Simulation summary

compound  symmetry  system  functional  remark  result
Y$_2$InSc$_2$N$_5$  #12  -  DFT-PBEsol  -  transverse wave speed c$_T$ in a polycrystalline solid 4.476 km/s; Debye temperature derived from elastic moduli 632.3 K
ZnInAsO  #166  -  SevenNet-0 (machine-learned potential)  -  volume 17.6 Å3/atom
Cr$_2$ZrSiC$_4$  #156  lattice fixed to that of TiCr$_2$SiC$_4$  hybrid DFT (HSE06)  -  frequency of the lowest Γ-point optical mode (negative values denote imaginary frequencies) 80.10 1/cm
Ta$_3$N$_2$  #167  -  rSCAN  -  E$_{form}$ -1.09 eV atom⁻¹
InAu$_2$Y$_2$  #65  -  r2SCAN+SOC  -  DOS near E$_F$ (about ±0.2 eV) 0.527 states/eV per atom
CuBa$_4$  #221  -  hybrid DFT (HSE06)  -  DOS near E$_F$ (about ±0.2 eV) 0.773 states/eV per atom; Hill-averaged shear modulus G$_H$ 7.17 GPa; Young's modulus E in the Hill approximation 17.83 GPa; stiffness matrix element C11 20.56 GPa; stiffness matrix element C12 7.05 GPa; stiffness matrix element C44 7.47 GPa
B2Al4P5As  P3m1  +1.5% biaxial strain in the (0001) plane  hybrid DFT (HSE06)  -  theoretical min. direct gap 1.366 eV; energy relative to the unstrained structure 4.942 meV atom⁻¹; direction-averaged in-plane stress σ$_{ip}$ (positive for tension) 2.887 GPa
PdLa$_2$Mg$_2$  #139  -  DFT (LDA)  doubtful  DOS near E$_F$ (about ±0.2 eV) 0.869 states/eV per atom